{"compound": "gaseous MoF(NH2)", "system": "name: amidofluoromolybdenum", "method": "ωB97M-V//ωB97X-D3(BJ)", "Mo 5s contribution to the hole orbital after ionisation without geometry relaxation [%]": 45, "Mo 4d contribution to the hole orbital after ionisation without geometry relaxation [%]": 40, "N 2p contribution to the hole orbital after ionisation without geometry relaxation [%]": 6, "contribution from outside the free atoms' occupied shells to the orbital emptied by vertical ionisation [%]": 6, "rms radius of the orbital vacated by ionization without geometry relaxation [Å]": 1.6}